Computed values

r2SCAN+rVV10 predicts that the reaction O-SnBr3* + H2O → O-SnBr2(OH)* + HBr (co-reactant's ligand exchange; following O-H* + SnBr4 → O-SnBr3* + HBr; the grafted Sn is bonded to one O and two OH of the surface) on β-Ga2O3(010), hydroxylated, terminal OH 5.8 nm⁻², bridging OH 5.8 nm⁻² (surface supercell of 1.37 nm²) (remark: the saddle covers only part of the step) has a Bader atomic charge Q(Sn) of the reacting atom in the transition-state structure of 2.30 e, a Bader atomic charge Q(Br) of the reacting atom in the transition-state structure of -0.68 e, a Bader atomic charge Q(O) of the reacting atom in the transition-state structure of -1.20 e and a Bader atomic charge Q(H) of the reacting atom in the transition-state structure of 0.62 e. r2SCAN+rVV10 gives the reaction O-Sn(iPr)(NMe2)2* + H2O → O-Sn(iPr)(NMe2)(OH)* + HNMe2 (co-reactant's ligand exchange; following O-H* + Sn(iPr)(NMe2)3 → O-Sn(iPr)(NMe2)2* + HNMe2; the grafted Sn is bonded to one O of the surface) on hydroxylated rutile-phase SnO2(110) bearing 4.7 terminal and 4.7 bridging OH groups per nm² (surface supercell of 1.29 nm²) (remark: sensitive to the slab's thickness) a Bader atomic charge Q(Sn) of the reacting atom in the transition-state structure of 2.05 e, a Bader atomic charge Q(N) of the reacting atom in the transition-state structure of -1.21 e, a Bader atomic charge Q(O) of the reacting atom in the transition-state structure of -1.23 e and a Bader atomic charge Q(H) of the reacting atom in the transition-state structure of 0.56 e.